Computed values

| compound | space group | theory | calculated least direct gap with spin-orbit coupling [eV] |
|---|---|---|---|
| PbHg<sub>2</sub>Cl<sub>6</sub> | No. 2 | r2SCAN+rVV10 | 3.01 |
| Ca<sub>3</sub>Al<sub>3</sub>SbSi<sub>2</sub>O<sub>14</sub> | No. 150 | DFT (r2SCAN) | 5.02 |
| Ag<sub>2</sub>SnSeS<sub>2</sub> | No. 36 | r2SCAN+rVV10 | 0.42 |
| Ba<sub>5</sub>Bi<sub>2</sub>O<sub>10</sub> | No. 9 | DFT (r2SCAN) | 1.95 |
| BiSiSe<sub>3</sub> | No. 148 | r2SCAN+rVV10 | 0.52 |
| ThH2I2 | R-3m | r2SCAN+rVV10 | 2.28 |
| chalcopyrite MgSnAs<sub>2</sub> | No. 122 | r2SCAN+rVV10 | 0.94 |
| ZnBe<sub>3</sub>Te<sub>4</sub> | No. 215 | DFT (r2SCAN) | 1.98 |
| Ag<sub>2</sub>HfCl<sub>6</sub> | No. 162 | r2SCAN+rVV10 | 2.95 |
| Ca<sub>2</sub>I<sub>3</sub>Br | No. 164 | r2SCAN+rVV10 | 3.86 |
| Ag<sub>3</sub>BiS<sub>3</sub> | No. 14 | DFT (r2SCAN) | 1.33 |
| AgGaTeS | No. 9 | r2SCAN+rVV10 | 1.04 |